First-principles data

Compound	Space group	System	Functional	Remark	Result
Zn2AuMn	I-4m2, tetragonal	neutral Zn on the Mn site, 32-atom cell, from the pure elements	DFT-PBEsol	-	formation energy -0.2 eV
MoGe2O6	C2/c	(001) surface, 5.3 Å film	DFT-PBEsol	-	IP 6.5 eV
ZrSc2Mg2(101) surface	I4/mmm, tetragonal	9.5 Å film	DFT-HSE06	doubtful: it includes the strain energy of another functional's geometry	specific surface energy 1.3 J m-2
Pd2LaMg2(100) surface	I4/mmm, tetragonal	10.3 Å film	r2SCAN+SOC	doubtful	average DOS within approximately ±0.2 eV of the Fermi level 0.441 states/eV per atom
ordered GeSe0.5Te0.5	R3m, rhombohedral	Br substitutional on Te, 1 in 7	DFT (LDA)	-	energy of substitution -0.2 eV
AgCuCeK2S4	Cm, monoclinic	-	PET-OMat-S (machine-learned potential)	-	transverse wave speed cT in a polycrystalline solid 1.940 km/s; θD^el 222.7 K
Tl5AgO2S	P4/mmm	-	MS0	-	V/N 28 Å³ per atom
ordered Mg0.5Hg0.5S	I-42d, tetragonal	Br substitutional on S, 1 in 16	DFT-PBEsol	-	calculated maximum gap around the Fermi energy 1.218 eV; calculated HOMO-LUMO gap 0.000 eV
cubic Laves phase Cr2Nb	-	Ir substitutional on Nb, 1 in 8	SOGGA	-	average DOS within approximately ±0.4 eV of the Fermi level 1.117 states/eV per atom
ordered Sb2SSe0.5Te1.5	Cm, monoclinic	2D sheet, 1 layer	r2SCAN+D3(BJ)	-	heat of formation -0.1 eV/atom
TiCoScSi2	C2/m, monoclinic	neutral Sc on the Ti site, 30-atom cell	AM05	-	average DOS within approximately ±0.4 eV of the Fermi level 0.667 states/eV per atom
ZnW4Ta5	-	thin film exposing the (101) face, about 13 Å thick ({510} on the underlying cubic axes), with V for the outermost Ta	HISS	-	net magnetic moment μ 0.1 μ_B/atom
Pd2Pt4Mg2B(101) surface	I4/mmm, tetragonal	18.6 Å film	PET-OMAD-S (machine-learned potential)	-	specific surface energy 1.6 J m-2
AgNi3Co4	P-4m2, tetragonal	Pd substitutional on Co (site 3 of 3), 1 in 16	DFT-r2SCAN	-	unit cell dimension a 3.627 angstrom; c-axis lattice parameter 7.065 angstrom; ⟨d⟩ from the doped site to its 12 NNs 2.598 angstrom; relative change in mean atomic volume 1.277 %
ZnS	Cm	Co substituting for Zn (site 2 of 5), 1 in 15	MS0	doubtful: it includes the strain energy of another functional's geometry	energy of substitution 0.4 eV
VHfS2Se2	C2/m, monoclinic	2D sheet, 1 layer	rVV10	-	average nearest-neighbor distance 2.499 angstrom; thickness between the outermost atoms 3.190 angstrom; unit cell dimension a 3.546 angstrom; unit cell dimension b 6.174 angstrom
LiCN4H2O	-	B substitutional on C in a sheet, 1 in 4	DFT-HSE06	-	EA 3.8 eV
BaSbAsO6	P312, trigonal	neutral vacant O site, 27-atom cell, from the pure elements	DFT-r2SCAN	-	formation energy 3.4 eV
Li2TeF6(10-10) surface	P-31m, trigonal	13.1 Å film	HSEsol	-	calculated band gap Eg 5.4 eV
Ni4ScLa	P6/mmm, hexagonal	-	DFT-r2SCAN	-	net magnetic moment μ 0.2 μ_B/atom
ordered AlP0.5As0.25Sb0.25	I-4, tetragonal	neutral Al on the As site, 40-atom cell, from the pure elements	DFT-PBEsol	-	formation energy 3.4 eV
La2MnRh4Ge3	P-4m2	neutral La vacancy, 30-atom cell	r2SCAN+rVV10	not the ground state	average DOS within approximately ±0.4 eV of the Fermi level 0.528 states/eV per atom; spin polarization P close to the Fermi level -6.56 %; net μ_spin per cell 12.39 μ_B; maximum local spin moment 4.034 μ_B
Y7FeI12	R-3	-	DFT-PBEsol	-	average DOS within approximately ±0.4 eV of the Fermi level 0.476 states/eV per atom; spin polarization P close to the Fermi level -10.26 %; maximum local spin moment 0.061 μ_B
GdOs2Si2	I4/mmm	(100) surface, 8.3 Å film	DFT-HSE06	-	WF 4.5 eV